{"formula": "amorphous SiO2 with 4.1 OH per nm²", "case": "reaction O-H* + HfCp(NMe2)3 → O-Hf(C5H5)(NMe2)2* + HNMe2 (HfCp(NMe2)3 = (cyclopentadienyl)tris(dimethylamido)hafnium) at a full inhibitor layer of acetic acid (bound by AcOH + OH* → C2H3O2* + H2O; 3.4 per nm²), less one molecule per cell,, 1.45 nm² cell", "xc": "HSE06-D3(BJ)//r2SCAN+rVV10", "remark": "not checked against measurements; from a constrained structure, not a true saddle; one patch of a glass that a learned potential made; the slab has a lower form", "transition-state energy (relative to the separated reactants) [eV]": -0.36, "activation barrier (from the adsorbed state) [eV]": 0.61, "shift of the transition-state energy by the inhibitor (inhibited less uninhibited surface, each at its best site) [eV]": 1.31}